Crystal, Space group, Method, Density of states within about 0.4 eV of the Fermi level [states/eV per atom]
ZrTi5C6, C2/m, HSE06 hybrid DFT, 0.104